Simulation summary

* Rb3CuSe2 (R-3c): r2SCAN+rVV10 shifted to the HSE06 gap refractive index perpendicular to the c axis at 589 nm 1.90, refractive index n_c at 589 nm 2.10
* C12H26Br2N2O2 (P-1): r2SCAN+rVV10 conduction-band density-of-states effective mass 2.0 m0, N_C (300 K) 7.1e+19 per cm³, E_CB2 − E_CB1 0.41 eV, effective mass (holes) 4.5 m0, density-of-states mass m_d* for holes 7.1 m0, N_v at 300 K 4.8e+20 per cm³
* Al2Ir2FeMnTi2 (P-4m2): r2SCAN interband ε_2 at 3 eV 23, interband ε_2 at 5 eV 11
* Ga6Cs2Ge3S14 (P-3m1): r2SCAN+SOC spin splitting of the valence band 0.00 meV, valence-band spin-splitting constant 0.00 eV Å, magnitude of the conduction-band spin splitting 0.00 meV, conduction-band spin-splitting coefficient α 0.00 eV Å